{"formula": "MnP-type nickel monogermanide (100) surface", "case": "10.6 Å thick", "xc": "r²SCAN", "vacuum work function [eV]": 4.72}
{"formula": "Ga₃Sc₂AlN₆ (101̄0) surface", "sg": "P31m", "case": "14.8 Å thick", "xc": "PBE", "remark": "doubtful: it includes the strain energy of another functional's geometry", "surface energy σ [J/m²]": 1.39}
{"formula": "selenium monosulfide (SeS)", "sg": "P4/mmm", "case": "(001) slab, 16.5 Å thick", "xc": "LDA", "vacuum work function [eV]": 5.70}
{"formula": "Hf2ReZn", "sg": "Fm-3m", "case": "(110) surface, 6.9 Å film", "xc": "PBEsol", "electronic DOS in a window of about ±0.2 eV centered on the Fermi energy [states/eV per atom]": 0.699}